Calculated properties

[transition-state theory on optB88-vdW//r2SCAN+rVV10] clean W(110), reaction Mo(C6H6)2 → Mo(C6H6)* + C6H6*, 1.13 nm² supercell, gas pressure 10 Pa (remark: r2SCAN+rVV10 missed its lab check on sticking probabilities; a higher saddle may lie on the way; a structure isn't fully relaxed; crowded by its periodic images; the adsorbed molecule has a nearly broken bond; with estimated vibrations): log10 of the net rate per site in s⁻¹, ignoring competing reactions (150 °C) = -2.0, log10 of the net rate per site in s⁻¹, ignoring competing reactions (250 °C) = 1.0, log10 of the net rate per site in s⁻¹, ignoring competing reactions (350 °C) = 3.0, log10 of the net rate per site in s⁻¹, ignoring competing reactions (450 °C) = 4.0
[transition-state theory on r2SCAN+rVV10] amorphous Si₃N₄ surface with 4.3 NH₂ nm⁻² and 4.3 NH nm⁻², reaction [C2H3O2]* + Hf(OtBu)4 → OtBu* + [C2H3O2]Hf(OtBu)3 (Hf(OtBu)4 = tetrakis(tert-butoxo)hafnium) at a full inhibitor layer of acetic acid (bound by AcOH + NH2* → C2H3O2* + NH3; 4.3 per nm²), 1.16 nm² supercell, gas pressure 10 Pa (remark: not checked against measurements; a higher saddle may lie on the way; crowded by its periodic images; from a constrained structure, not a true saddle; its edge-sharing tetrahedra may be unusually reactive; one patch of a glass that a learned potential made; the slab has a lower form; with estimated vibrations): log10 of the net rate per site in s⁻¹, ignoring competing reactions (150 °C) = -28.1, log10 of the net rate per site in s⁻¹, ignoring competing reactions (250 °C) = -24.1, log10 of the net rate per site in s⁻¹, ignoring competing reactions (350 °C) = -21.3
[transition-state theory on optB88-vdW//r2SCAN+rVV10] methylated a-SiO₂ (SiOCH model, 2.8 Si-CH₃/nm², 1.4 OH/nm²) after the reaction O-H* + MoCl₅ → O-MoCl₄* + HCl, reaction MoCl4* + H2 → MoHCl3* + HCl, 1.45 nm² supercell, gas pressure 10 Pa (remark: not checked against measurements; from a constrained structure, not a true saddle; one patch of a glass that a learned potential made; the reference surface relaxed to a lower form; the slab may have a lower form; with estimated vibrations): log10 of the net rate per site in s⁻¹, ignoring competing reactions (150 °C) = -6.3, log10 of the net rate per site in s⁻¹, ignoring competing reactions (250 °C) = -4.3, log10 of the net rate per site in s⁻¹, ignoring competing reactions (350 °C) = -2.9, log10 of the net rate per site in s⁻¹, ignoring competing reactions (450 °C) = -1.9
[transition-state theory on r2SCAN+rVV10] clean Mo(110), reaction MoO2Cl2 → MoO2Cl* + Cl* at a full inhibitor layer of N,N-dimethylaniline (bound by PhNMe2 → C8H10N* + ½ H2; 2.0 per nm²), 1.54 nm² supercell, gas pressure 10 Pa (remark: not checked against measurements; a higher saddle may lie on the way; from a constrained structure, not a true saddle; the product can fall back, so it assumes a further step that takes 1 s; with estimated vibrations): log10 of the net rate per site in s⁻¹, ignoring competing reactions (250 °C) = -10.2, log10 of the net rate per site in s⁻¹, ignoring competing reactions (400 °C) = -7.9, log10 of the net rate per site in s⁻¹, ignoring competing reactions (550 °C) = -6.5
[transition-state theory on ωB97M-V//r2SCAN+rVV10] amorphous MoO₃ with 4.1 OH/nm² (model of the native oxide on Mo), reaction O-H* + MoOF4 → O-MoF4(OH)*, 1.46 nm² supercell, gas pressure 10 Pa (remark: r2SCAN+rVV10 missed its lab check on sticking probabilities; an upper limit; from a constrained structure, not a true saddle; one patch of a glass that a learned potential made; the product can fall back, so it assumes a further step that takes 1 s; with estimated vibrations): log10 of the net rate per site in s⁻¹, ignoring competing reactions (150 °C) = -15.2, log10 of the net rate per site in s⁻¹, ignoring competing reactions (250 °C) = -14.8, log10 of the net rate per site in s⁻¹, ignoring competing reactions (350 °C) = -14.5, log10 of the net rate per site in s⁻¹, ignoring competing reactions (450 °C) = -14.3
[transition-state theory on HSE06-D3(BJ)//r2SCAN+rVV10] a-Al₂O₃ with a surface OH coverage of 7.2 per nm², reaction O-H* + MoO2Cl2 → O-MoO2Cl* + HCl at a full inhibitor layer of (diethylamino)trimethylsilane (bound by SiMe3(NEt2) + H* → SiC3H9* + C4H11N; 2.7 per nm²), less one molecule per cell,, 1.11 nm² supercell, gas pressure 10 Pa (remark: not checked against measurements; one patch of a glass that a learned potential made; the slab has a lower form; with estimated vibrations): log10 of the net rate per site in s⁻¹, ignoring competing reactions (250 °C) = 1.2, log10 of the net rate per site in s⁻¹, ignoring competing reactions (400 °C) = 0.8, log10 of the net rate per site in s⁻¹, ignoring competing reactions (550 °C) = 0.5
[transition-state theory on r2SCAN+rVV10] clean Ru(0001), reaction Ru(C6H6)(chd) → C12H13Ru* + H* (by C-H scission; Ru(C6H6)(chd) = (benzene)(1,3-cyclohexadiene)ruthenium) at a full inhibitor layer of (dimethylamino)trimethylsilane (bound by SiMe3(NMe2) → SiC5H14N* + ½ H2; 1.9 per nm²), 1.57 nm² supercell, gas pressure 10 Pa (remark: not checked against measurements; assumes that the H is carried off; the inhibitors move aside, over an unknown barrier; with estimated vibrations): log10 of the net rate per site in s⁻¹, ignoring competing reactions (150 °C) = 4.2, log10 of the net rate per site in s⁻¹, ignoring competing reactions (250 °C) = 4.1, log10 of the net rate per site in s⁻¹, ignoring competing reactions (350 °C) = 3.8
[transition-state theory on optB88-vdW//r2SCAN+rVV10] a-Ta₂O₅ with a surface OH coverage of 4.7 per nm², reaction [C2H3O2]* + MoCl5 → Cl* + [C2H3O2]MoCl4* at a full inhibitor layer of acetic acid (bound by AcOH + OH* → C2H3O2* + H2O; 3.9 per nm²), less one molecule per cell,, 1.27 nm² supercell, gas pressure 10 Pa (remark: not checked against measurements; a higher saddle may lie on the way; an unconfirmed saddle; in the adsorbed product the ligand only bridges to the surface; one patch of a glass that a learned potential made; other bonds change too; the product can fall back, so it assumes a further step that takes 1 s; the slab has a lower form; with estimated vibrations): log10 of the net rate per site in s⁻¹, ignoring competing reactions (250 °C) = -2.1, log10 of the net rate per site in s⁻¹, ignoring competing reactions (400 °C) = -2.0, log10 of the net rate per site in s⁻¹, ignoring competing reactions (550 °C) = -3.9